According to PBEsol, wurtzite AlN co-doped with Mg (16.7% of cation sites) and Zr (16.7% of cation sites) ((0001) film, 0% biaxial strain, Al32Mg8Zr8N48 SQS cell, homogeneous polarization switching via the h-BN-like structure) (remark: not checked against measurements) has a switching barrier of 219.1 meV per formula unit, an energy of the reversed state relative to the start, with the dopants left in place of -6.1 meV per formula unit and a spontaneous polarization (half the charge switched along c) of 113.4 μC/cm².

At the ωB97M-V//ωB97X-D3(BJ) level, gas-phase ligand exchange between RhF6 and SiCl4 to form RhClF5 and SiCl3F (remark: not checked against measurements) shows a transition-state enthalpy at 298 K (relative to the separated reactants, quartet path, step 2 of 2) of -82.9 kJ/mol.

According to r2SCAN on r2SCAN+rVV10 geometries, one triplet O2 molecule in Hf2Si2O5N2 in non-crystalline form (at one cell's bottleneck, in a ring of 6 Si, 4 N and 2 O atoms, centred 2.14 Å from the nearest atom of the undisturbed glass, closest contact O to O 2.30 Å) (remark: not checked against measurements; a learned potential made the glass; the search can miss sites where the gas takes an electron or reacts; for the intact gas, which may also react with the glass) has a barrier to permeation (highest point of the easiest path through the glass, relative to the free gas) of 2.11 eV and a barrier to diffusion (highest point of the easiest path through the glass, relative to the lowest site) of 1.79 eV.

At the rev-vdW-DF2 level, the band of the Ru-C stretch of CH bonded to two C and Ru (mixed with the skeletal bend at C bonded to three C and Ru; skeletal bend at CH bonded to two C and Ru; 5 modes per cell) at the reacting site after the step Ru(EtCp)2 → C14H17Ru* + H* (Ru(EtCp)2 dissociates at a C-H bond of an ethyl's CH3) on p(2×2)-O on Ir(111) at a quarter monolayer in fcc hollows (cell area 1.0 nm²) (remark: such values missed their lab check in r2SCAN+rVV10; the product may have lower forms) shows a harmonic wavenumber (intensity-weighted mean) of 392 cm-1.

According to rev-vdW-DF2, the dissociation of adsorbed Rh(CH2CHCH2)3 to adsorbed Rh(CH2CHCH2)2 and CH2CHCH2 on the Rh(211) surface with NH preadsorbed at a coverage of 7.9 nm⁻² (surface cell area 1.78 nm²) (remark: this method missed its lab check on clean surfaces' barriers) has an energy of the transition state relative to the gas-phase reactant of -1.56 eV.

According to rev-vdW-DF2, H adsorbed on the Al/Ir-terminated (110) surface of IrAl with 4.9 preadsorbed I atoms per nm² (surface cell area 1.02 nm²) (remark: this method missed its lab check on clean surfaces) has a formation energy (against H2(g)) of -0.32 eV and a change in adsorption energy from the clean surface (positive if weaker) of 0.30 eV.

According to RPBE on r2SCAN geometries, a recoiling Sb atom in AlSb (F-43m) (bonded to 4 Al, 144-atom cell at 0 K, kicked along [0.32 -0.48 1], 26° from pointing at a bonded neighbour, on a line that passes 1.2 Å from the Al atom 2.4 Å ahead, one trajectory after a recoil of 14.3 eV) (remark: not checked against measurements) has a potential energy over the perfect crystal's (at the trajectory's highest frame) of 10.01 eV.

At the transition-state theory with Eckart tunneling on ωB97M-V//ωB97X-D3(BJ) level, the gas-phase silylation Ni(tmeda)Cl2 + SiH4 → Ni(tmeda)(SiH3)Cl + HCl (tmeda: tetramethylethylenediamine) (remark: not checked against measurements; needs a change of spin, so may be far slower) shows a log10 of the rate constant in cm³ molecule⁻¹ s⁻¹ (100 °C, triplet path, high-pressure limit) of -35.5, a log10 of the rate constant in cm³ molecule⁻¹ s⁻¹ (200 °C, triplet path, high-pressure limit) of -30.8, a log10 of the rate constant in cm³ molecule⁻¹ s⁻¹ (300 °C, triplet path, high-pressure limit) of -27.7 and a log10 of the rate constant in cm³ molecule⁻¹ s⁻¹ (400 °C, triplet path, high-pressure limit) of -25.5.

According to HSE06, a Bi_{Zn} center in ordered Mg0.25Zn0.75Se (P-43m) (ordered phase of the alloy) (remark: a lower state may be missing; a charge may not be stable; a further charge may be stable) has a lowest stable charge of -1 e.

At the r2SCAN ΔSCF on r2SCAN+rVV10 geometries level, a surface O atom (bonded to Hf, and to Si of the adsorbate; accepting an H bond from O; 1.0 Å below the adsorbate-free surface's top heavy atom) beside reacted SiI4 (split into I3Si (on O) and I (on Hf)) on OH-terminated amorphous HfO2 (6.7 OH nm⁻²) (adsorbed at a surface density of 0.84 × 10¹⁴ per cm²) (remark: its lab check passed, but had no case like this; one small patch, and a learned potential made the glass; other products may be lower) shows a core-level O 1s binding energy (from the vacuum level of the adsorbate-free surface, calibrated to one measured line) of 535.79 eV, a core-level O 1s binding-energy shift (relative to the substrate's own line) of 1.44 eV, an initial-state part of the O 1s shift (relative to the substrate's own line) of 1.03 eV and a final-state (screening) part of the O 1s shift (relative to the substrate's own line) of 0.41 eV.

At the HSE06 on r2SCAN geometries level, a Zn atom (bonded to 3 O and 1 H; to 4 O without the defect; 1.78 Å from the defect) at an O vacancy holding two H (charge 0; as two H on metals; the missing O was bonded to 1 In, 1 Ga and 1 Zn; nearest metals Ga at 1.7 Å, Zn at 2.1 Å, In at 2.2 Å, Zn at 3.4 Å and Ga at 3.5 Å) in amorphous In-Ga-Zn-O (In:Ga:Zn = 2:1:2) (remark: such values missed their lab check; a learned potential made the glass) shows a quadrupole coupling C_Q of ⁶⁷Zn of -30.7 MHz.

According to r2SCAN+rVV10, a shorted MIM structure with TiN(001) plates and a (001)-oriented P4mm PbZr0.5Ti0.5O3 insulator (16 cation planes thick, ending in (Zr,Ti)O2 below and PbO above, ordered alloy, rock-salt TiN strained to fit the film, abrupt single-domain model, polarized away from the top interface, at the interface that the polarization points toward) (remark: not checked against measurements; the electrode is strained by up to 5.5%) has a distance from the film's outermost cations to the electrode's first plane of 2.12 Å, a buckling of the electrode's first plane of 0.08 Å, a Bader charge of the nearer half of the electrode of 1.04 e/nm², a mean Bader charge of the film's outermost O of -1.33 e and a greatest height of the film's O beyond its outermost cations of -0.09 Å.

At the HSE06 on r2SCAN geometries level, an In atom (bonded to 5 O; 2.66 Å from the defect) at interstitial H (charge +1; as a hydroxyl; nearest metals Zn at 2.3 Å, In at 2.6 Å, In at 2.7 Å, In at 2.8 Å and In at 3.0 Å) in In-Zn-O in the amorphous phase (In:Zn at. ratio 2:1) (remark: such values missed their lab check, which had only other elements; a learned potential made the glass; the sign means little, as η is near 1) shows a quadrupole coupling C_Q of ¹¹⁵In of 221 MHz.

According to PBEsol ΔSCF on r2SCAN+rVV10 geometries, an O atom (in O2Ru; bonded to Ru) of reacted RuO4 (split into O2Ru (on Si) and 2 × O (on Si)) on F–Si(100)(2×1) with one Si–F bond per dimer atom (adsorbed at a surface density of 0.85 × 10¹⁴ per cm²) (remark: its lab check passed, but had no case like this; other products may be lower; less sure, as electrons probably drifted into a level that the hole pulls down) has a core-level O 1s binding energy (from the vacuum level of the adsorbate-free surface, calibrated to one measured line) of 536.53 eV.

At the r2SCAN level, HfO2 (polar orthorhombic Pca2₁) doped with Sr on 6.25% of the cation sublattice and charge-balanced by vacancies on 3.12% of O sites ((001) thin film, in-plane biaxial strain 0%, one Hf30Sr2O62 quasirandom supercell, homogeneous ferroelectric switching along the polar/spacer layer-exchange path) (remark: the same calculation in r2SCAN+rVV10 missed its lab check; real films switch at far lower fields) shows an intrinsic coercive field from the path's steepest slope (forward) of 9.0 MV/cm and an intrinsic coercive field from the path's steepest slope (backward) of 5.5 MV/cm.

At the PBEsol on r2SCAN geometries level, Ga at an Ta site in a-Ta39Al14N47 (averaged over the different sites) (remark: not checked against measurements; a learned potential made the glass; some hops don't start from their lowest state; sites were chosen for an easy hop of the host's atom) shows a binding energy to a neighbouring Ta vacancy (positive if they attract) of -0.02 eV, a barrier to hop into a neighbouring Ta vacancy of 0.15 eV and an activation energy of the vacancy hop relative to Ta's own (barrier difference less binding) of -1.58 eV.

At the HSE06 on r2SCAN geometries level, an O atom (neighbours Ga at 1.83 Å (which has 3 O), In at 2.13 Å (5 O), In at 2.13 Å (6 O); 2.98 Å from the defect) at an O vacancy with one H 3.9 Å away (charge 0; as H on metal; the missing O was bonded to 1 In and 2 Ga; the metals nearest to the vacant site are Ga at 1.4 Å, In at 2.2 Å, In at 2.5 Å, In at 2.6 Å and In at 3.6 Å) in amorphous In-Ga oxide (In:Ga = 3:1) (remark: not checked against measurements; a learned potential made the glass; this form is never the stable one in HSE06) shows an isotropic ¹⁷O hyperfine coupling of -38.9 MHz, a principal ¹⁷O hyperfine value (smallest in size) of -27.1 MHz, a principal ¹⁷O hyperfine value (middle in size) of -27.4 MHz and a principal ¹⁷O hyperfine value (largest in size) of -62.1 MHz.

At the PBEsol level, interphase-boundary diffusion of Bi along coincidence-matched Cu(111)/N-terminated WC-prototype TaN(0001) (4:3 coincidence cell, rotation angle 30°, TaN strained by -0.6% and -0.6%) (remark: the same calculation in r2SCAN missed its lab check; an idealized interface) shows a migration barrier of the pair of substitutional Bi and a vacancy on Cu sites (along [-101]) of 1.25 eV and a migration barrier of the pair of substitutional Bi and a vacancy on Cu sites (along [1-21]) of 1.25 eV.

According to HSE06, Al_{Zr}–Si_{Zr} in m-zirconia (charge 0, spin 1/2, about C1 symmetry, nucleus: Al with 6 O at 1.87 to 2.02 Å, part of the defect, 4.98 Å from the atom with the most spin) (remark: a lower, rearranged state exists; the isotropic part lacks core polarization) has a principal ²⁷Al hyperfine value (smallest in size) of -0.26 MHz, a principal ²⁷Al hyperfine value (middle in size) of -0.28 MHz and a principal ²⁷Al hyperfine value (largest in size) of 0.66 MHz.

At the HSE06 ΔSCF on r2SCAN+rVV10 geometries level, a Zr atom (in C9H17N2Zr; bonded to 2 N and 5 C, and to 2 O of the surface) of the adsorbed product of the step O-H* + ZrCp(NMe2)3 → O-Zr(C5H5)(NMe2)2* + HNMe2 on hydroxylated wz-ZnO(0001) (5.6 μ-OH nm⁻²) (adsorbed at a surface density of 0.92 × 10¹⁴ per cm²) (remark: not checked against measurements; the slab has an unscreened polarization field; the product may have lower forms; less sure for a transition metal in a compound) shows a core-level Zr 3d5/2 binding-energy shift (relative to Zr bonded to 3 N and 5 C in gaseous ZrCp(NMe2)3) of -1.62 eV.

According to LAK with a full core hole on r2SCAN geometries, an O atom (neighbours Ga at 1.92 Å (which has 5 O), In at 2.04 Å (5 O), In at 2.13 Å (5 O)) in amorphous In-Ga oxide (In:Ga = 2:1) (defect-free, quenched sample 3, 1 eV broadening, energy scale calibrated to ZnO's measured peak) (remark: such values missed their lab check; a learned potential made the glass) has a peak energy of the O K-edge absorption (5th of 5 peaks) of 544.9 eV.

According to r2SCAN+rVV10, HF-adsorbed β-Si3N4(0001) (rearranged, initially clean, 1.3 molecules/nm²) (1.50 nm² surface cell) (remark: from a provisional projection) has a mean ICOHP of the intact back bonds to N before the modification (surface Si bonded to 1 F of the added atoms) of -9.23 eV and a mean ICOHP of the intact back bonds to N after the modification (surface Si bonded to 1 F of the added atoms) of -7.94 eV.

At the PBEsol level, the band of the scissor of SiH2 bonded to two O (mixed with the bend of OH bonded to Ga and In; one mode per cell) at the reacting site after the step O-SiH2(NEt2)* + H2O → O-SiH2(OH)* + HNEt2 (earlier: SiH2(NEt2)2 binds at O-H and loses NEt2 as HNEt2) on amorphous InGaZnO4 with 6.9 OH per nm² (1.2 nm² cell) (remark: such values missed their lab check in r2SCAN+rVV10; one small patch, and a learned potential made the glass; the product may have lower forms) shows a harmonic wavenumber of 987 cm-1.

At the ωB97M-V/C-PCM//B3LYP-D4 level, the oxidation of the Si–C bond in Si(OH)2F-CH3 (a cluster model of a low-k organosilicate dielectric) by aqueous H2O2 (microsolvated by 3 additional H2O, c(etchant) = 1 mol/L, oxidation in multiple steps) (remark: this method missed its lab check; probably too high, as this functional overestimates saddles with a long O-O bond) shows a Gibbs energy barrier at 25 °C (largest rise from the reactants or any minimum reached first) of 157.3 kJ/mol and a log10 of the Eyring rate per bond in s⁻¹ (25 °C, 1 mol/L of etchant) of -14.8.

According to PBEsol, the band of the rock of CH3 bonded to Si (mixed with the antisymmetric Si-C stretch of CH3 bonded to Si; the 3rd highest in wavenumber of 3 such; one mode per cell) at the reacting site after the step O-H* + SiMe3(OMe) → O-SiMe2(OMe)* + CH4 on Q³ α-cristobalite SiO2(101) surface (4.9 SiOH nm⁻²) (cell area 1.6 nm²) (remark: not checked against measurements; the product may have lower forms; less sure, as it couples to atoms that were held) has an infrared intensity (per cell, field normal to the surface) of 3.1 km/mol.

At the r2SCAN+rVV10 level, the reaction Si-O + HBr → Si-Br + H-O of one molecule with one Si-O bond in La2Si2O7 in non-crystalline form (in the product structure for one 1.66 Å bond of the attacked SiO4 unit, selected for low transition-state energy, the leaving O bridging 2 Si at an angle of 123°) (remark: a learned potential made the glass; other bonds change too) shows a distance from the attacked Si to the leaving O of 2.98 Å, a distance from the attacked Si to the molecule's Br of 2.30 Å, a distance from the molecule's Br to the transferred H of 3.93 Å and a distance from the leaving O to the transferred H of 1.01 Å.

At the RPBE on rescaled r2SCAN geometries level, a free-standing 0.46 nm diameter [100] nanowire of W2N (I41/amd) (6 atoms per repeat, as W4N2) (remark: not checked against measurements; run without spin, though it may be magnetic) shows an excess energy over the bulk crystal (0 K) of 1.470 eV/atom and an excess energy per nominal surface area (0 K) of 2.22 J/m².

According to r2SCAN, Ru in place of W at the WSi2(110) (tetragonal) / TiN(111) (Ti-terminated) coincidence interface (area per solute 0.71 nm², supercell with 4:9 surface cells, rotation angle 0.2°, in-plane strains in TiN of 1.2% and 0.4%) (remark: not checked against measurements; an idealized interface, with no sites tried inside the TiN; the conductor would break within itself first) has a free-surface segregation energy from a substitutional site in bulk WSi2 (negative if bound) (solute on the WSi2 fracture surface) of -2.24 eV.

According to HISS, interstitial O2 in a-InGaZnO with In:Ga:Zn = 1:1:2 (at the edge of a void, where it stays an S = 1 O2 molecule at net charge 0, neither O attached to a metal atom) (remark: a learned potential made the glass; not checked against measurements, and a related check on crystals missed; one site in one model; includes a lasting rearrangement of the glass) has an effective correlation energy U of -0.18 eV.

At the LAK on r2SCAN geometries level, wurtzite CdSe (P63mc) with an Al-for-Cd substitution level of 2.78%, 4.9×10²⁰ per cm³ (ordered doping with neutral centers, lattice parameters constrained to undoped r2SCAN+rVV10 values, excluding spin-orbit coupling) (remark: the same calculation in HSE06 missed its lab check) shows an optical effective mass along c (undoped host with as many electrons in rigid bands) of 0.317 m_e and an optical effective mass perpendicular to c (undoped host with as many electrons in rigid bands) of 0.349 m_e.

At the HISS level, a Bi_{Ga} center in β-gallium oxide (C2/m) (Ga site in a shell of 6 O, mean radius 2.00 Å, charge states +1 and 0 with net moments of 1 μB and 0 μB respectively) (remark: such values missed their lab check) shows a relaxation energy (charge +1, from the geometry of charge 0) of 1.07 eV, a Huang Rhys factor (charge +1, from the geometry of charge 0) of 21, an effective phonon energy (charge +1, along the +1/0 configuration coordinate) of 44 meV, a relaxation energy (charge 0, from the geometry of charge +1) of 1.16 eV, a Huang Rhys factor (charge 0, from the geometry of charge +1) of 24 and an effective phonon energy (charge 0, along the +1/0 configuration coordinate) of 43 meV.

At the r2SCAN with HSE06 band edges level, Y on Al's site in InAl3As4 (P-43m) (an ordered alloy) shows an only stable charge of 0.00 e.